Calculated properties

Crystal	Symmetry	System	Method	Remark	Result
Hf3Se5Te	Cm	sheet, 1 layer	PBEsol	doubtful: it includes the strain energy of another functional's geometry	formation energy -1.25 eV per atom
Hf3S2Se2Te2	C2/m	two-dimensional structure, 1L	rev-vdW-DF2	doubtful	work function 5.03 eV